Computed values

transition-state theory on r2SCAN+rVV10 predicts that the reaction Ru(EtCp)(NC4H4) → C11H12NRu* + H* (by C-H scission, on the surface's metal atoms; Ru(EtCp)(NC4H4) = (ethylcyclopentadienyl)(pyrrolyl)ruthenium) at a full inhibitor layer of aniline (bound by aniline → C6H6N* + ½ H2; 4.5 per nm²) on clean TiN(100) surface (1.78 nm² cell, gas at 10 Pa) (remark: not checked against measurements; from a constrained structure, not a true saddle; its electronic state is in doubt; the final products' energy is unknown; the inhibitors move aside, over an unknown barrier; with estimated vibrations) has a log10 of the site-normalized net reaction rate in s⁻¹ at 150 °C, with competing channels neglected of -49.3, a log10 of the site-normalized net reaction rate in s⁻¹ at 250 °C, with competing channels neglected of -40.1 and a log10 of the site-normalized net reaction rate in s⁻¹ at 350 °C, with competing channels neglected of -33.8.

transition-state theory on optB88-vdW//r2SCAN+rVV10 predicts that tetrakis(dimethylamido)hafnium adsorbed on a full inhibitor layer of 1,2-ethanedithiol (bound by ethanedithiol + OH* → C2H5S2* + H2O; 3.3 per nm²) on OH-terminated amorphous HfO₂ (6.7 OH nm⁻²) (1.19 nm² cell, gas at 10 Pa) (remark: not checked against measurements; one patch of a glass that a learned potential made; with estimated vibrations) has a common logarithm of the fraction of sites occupied by the intact molecule at equilibrium at 250 °C, disregarding reactions of -6.9.